Simulation summary

We ran GGA-PBEsol on the (100) surface of BaZnO2 [Pna21] (9.5 Å film) and found that its VBM depth below vacuum is 2.72 eV.
We ran WC on a 2D slab of ordered PtS$_{1.5}$Se$_{0.5}$ and found that its VBM depth below vacuum is 6.05 eV.
We ran rVV10 on a 2D slab of ordered PtS$_{0.75}$Se$_{1.25}$ [No. 8] (1 monolayer) (remark: doubtful) and found that its VBM depth below vacuum is 5.71 eV.
We ran LDA on RbKSe$_{5}$(0 1 0) [No. 8] (8.4 Å thick film) and found that its VBM depth below vacuum is 4.36 eV.
When the (100) surface of Cd2Zn3S5 [C2] (8.8 Å film) is calculated with HISS, the VBM depth below vacuum is 6.59 eV.
We ran rVV10 on a 2D slab of HfSnS$_{4}$ [No. 15] (2-layer-thick film) and found that its VBM depth below vacuum is 6.81 eV.
When the (001) surface of RbLiBr2 [Immm] (7.7 Å film) is calculated with r²SCAN, the VBM depth below vacuum is 6.45 eV.
When ordered Hg$_{0.4}$Zn$_{0.6}$S$_{0.8}$Se$_{0.2}$(1 0 0) [No. 119] (7.9 Å thick film) is calculated with GGA-PBEsol, the VBM depth below vacuum is 5.62 eV.